Simulation summary

SOGGA11 predicts that a neutral vacancy on the Mo sublattice (next to 4 Al, 9 Mo and 1 Ti) in TiMo₅Al₂ in No. 166 (calculated in a cell of 32 atoms) has a density of states within about 0.4 eV of the Fermi level of 0.836 states/eV per atom.
r²SCAN predicts that a neutral vacancy on the Cu sublattice in Ag₇Cu₂ in No. 12 (calculated in a cell of 36 atoms) has a mean outward shift of the defect site's first shell of neighbours of -0.041 Å and a largest shift of a host atom of 0.070 Å.
r²SCAN predicts that MgAg₂GeO₄ in No. 82 has a mean electron effective mass of 0.30 m_e.
HSE12s gives the (101̄0) facet of V₂Ru in No. 164 (thickness t = 10.7 Å) a density of states within about 0.2 eV of the Fermi level of 0.666 states/eV per atom.
r²SCAN gives the (001) facet of Hf₅Bi₄ in No. 87 (thickness t = 7.6 Å) a work function of 4.3 eV.
LDA predicts that the (100) facet of ordered CdS₀.₄Te₀.₆ in No. 44 (thickness t = 8.8 Å) (remark: doubtful: it includes the strain energy of another functional's geometry) has a surface energy of 0.4 J/m2.
HSE06 predicts that IrSn4 in P4/nbm (remark: doubtful: it includes the strain energy of another functional's geometry) has a formation energy of -0.2 eV/atom.
vdW-DF2 predicts that a neutral Ga interstitial in ordered GaTe₀.₂₅Se₀.₇₅ in No. 11 (supercell size: 32 atoms, reference: pure elements) (remark: doubtful: it includes the strain energy of another functional's geometry) has a formation energy of 1.6 eV.
r²SCAN gives V₅Mo₄ in No. 139 a computed band gap of 0.0 eV.
HSE06 predicts that an Ag atom occupying a Pb lattice site (site 2 of 3) in Pb₃TiO₅ in No. 4 (x_Ag = 8.33%) has a computed widest gap near the Fermi level of 2.077 eV, a computed gap between filled and empty levels of 1.497 eV, a net spin moment of the cell of 1 μB and a largest spin moment on one atom of 0.481 μB.
r2SCAN+rVV10 gives the (101̄1) facet of ScCo₆Ge₆ in No. 191 (thickness t = 7.5 Å) (remark: doubtful: it includes the strain energy of another functional's geometry) a surface energy of 2.0 J/m2.
r²SCAN predicts that the (110) surface of Sr3MgIn2 in P4/mmm (5.7 Å film) has a mean distance to the nearest neighbour of 3.428 Å, a distance between the film's outermost nuclei of 3.545 Å and a shortest distance between two atoms of 3.420 Å.